Calculated properties

monoclinic WMoSiGe3 in Cm, (010) face, d_slab = 4.9 Å by r2SCAN => average nearest-neighbor distance 2.509 angstrom, slab thickness between the outermost nuclei 3.655 angstrom, smallest interatomic separation 2.349 angstrom
monoclinic Pd-Au-In compound Pd8AuIn2 in C2/m, (100) face, d_slab = 13.4 Å by vdW-DF-cx => electronic density of states near the Fermi level (within about 0.2 eV) 0.556 states/eV per atom
rhombohedral zinc tungsten nitride ZnW8N9 in R3m, well-separated dopants by HSE06 (remark: doubtful: the average over energy may be far from the value at the Fermi level itself, and can even change the other way) => electronic density of states near the Fermi level (within about 0.4 eV) 0.353 states/eV per atom
pyrite platinum pernitride, W_Pt center, sublattice concentration 1/8 by r2SCAN => lattice parameter along the a axis 4.855 angstrom, average distance from the dopant site to its 6 nearest neighbors 2.104 angstrom, change in cell volume per atom 1.652 %
rhombohedral lanthanum cobalt silicide La2Co2Si in R-3m, Va_La× center, 35-atom host supercell by r2SCAN+SOC => electronic density of states near the Fermi level (within about 0.4 eV) 0.984 states/eV per atom
tetragonal calcium zirconium phosphide CaZrP in P4/nmm, (100) face, d_slab = 6.2 Å by HSE06 (remark: doubtful: it includes the strain energy of another functional's geometry) => surface energy per unit area 1.3 J m⁻²
tetragonal Pd-Cu compound Pd4Cu5 in I4/mmm, (110) face, d_slab = 5.7 Å by r2SCAN+rVV10 (remark: doubtful) => electronic density of states near the Fermi level (within about 0.2 eV) 0.470 states/eV per atom
scheelite lutetium orthovanadate by HSE06+BSE (remark: doubtful) => binding energy E_bind of the lowest momentum-direct exciton 0.709 eV, spectral position of the lowest-energy bright exciton 3.736 eV, real part of the complex refractive index at 589 nm with excitonic effects 2.387